Ga2Ca2O5 (space group Ima2, no. 46)
functional: r2SCAN
ΔHf: -2.63 eV atom⁻¹

Ga3InSe2S2 (space group P3m1, no. 156), uniaxial strain ε = +1.5% along [1-100]
functional: PBE+D3(BJ)
⟨ε⊥⟩: -0.340 %

Sr4NiV2O10 (space group I4/mmm)
functional: PBE+U
net magnetic moment μ: 0.12 μB/atom

InSbTe3 (space group Cm, no. 8)
functional: PBEsol
lattice parameter along the a axis: 13.51 Å
unit cell dimension b: 4.283 Å
c-axis lattice parameter: 6.666 Å
ρ: 5.688 g/cm³
average nearest-neighbor distance: 2.792 Å
β angle of the conventional unit cell: 110.3 deg

Si3Ge2Sn (space group P3m1, no. 156)
functional: LDA
remark: doubtful: the gap is so narrow that the bands may be crossed or inverted
computed band gap Eg: 0.09 eV

HfSe2 (space group P42/nmc, no. 137), pressure: 2 GPa
functional: HSE06@PBE
computed band gap Eg: 0.91 eV
experiment: HfSe2 (P-3m1) at ambient pressure: band gap = 1.1 eV

PtSTe (space group P-6m2, no. 187)
functional: PBE+D3(BJ)
near-Fermi-level density of states (DOS, window half-width ≈ 0.2 eV): 0.566 states/eV per atom

GaScYN3 (space group P3m1, no. 156), under biaxial strain of -2.4% in the (0001) plane
functional: PBEsol
strain energy: 19.45 meV per atom
mean in-plane stress (negative in compression): -11.43 GPa

CdZnSeTe (space group Pm)
functional: Stillinger-Weber (force field)
atomic volume: 28.0 A^3/atom

WMo3S3Se5 (space group P3m1), +1.5% biaxial strain in the (0001) plane
functional: vdW-DF
computed minimum vertical band gap: 1.111 eV

Ga3Al3Sb3Bi2As (space group Cm, no. 8), pressure: 4.5 GPa
functional: HSE06
computed band gap Eg: 1.08 eV

W5Ge3Si7 (space group Fmm2, no. 42), under biaxial strain of +2.25% in the (001) plane
functional: PBE
d_max from Ge to its first coordination shell: 2.765 Å
ε⊥ (normal to the (001) plane): -0.801 %

Pt3CaSrO8 (space group R3m, no. 160), uniaxial [11-20] strain of -2.4%, laterally clamped
functional: HSE06@PBE
computed minimum vertical band gap: 2.732 eV

PdFeB (space group Cm, no. 8), with the lattice vectors of FeNiB
functional: PBE
net magnetic moment μ: 0.60 μB/atom

SrPbTi2O6 (space group Fm-3m)
functional: PBE
remark: doubtful: it includes the strain energy of another functional's geometry
ΔHf: -2.68 eV atom⁻¹

PtSnS3Se, free-standing 2D crystal, uniaxial strain εxx = +6%, x ∥ shortest lattice vector
functional: PBE
in-plane transverse strain: -1.126 %